[LDA+SOC] cubic Kr (space group Fm-3m), at p = 4 GPa: directional harmonic mean hole mass ⟨1/mh*⟩⁻¹ = 1.074 m0
[TASK] rhombohedral Cs6BiSbSe6 (space group R3m) (remark: doubtful): directional harmonic mean hole mass ⟨1/mh*⟩⁻¹ = 3.350 m0
[AM05] tetragonal BiAsO4 (space group I4_1/amd) (remark: doubtful): directional harmonic mean hole mass ⟨1/mh*⟩⁻¹ = 0.804 m0
[TPSS] Cs3AgH4 (space group Imm2) (remark: doubtful): directional harmonic mean hole mass ⟨1/mh*⟩⁻¹ = 1.233 m0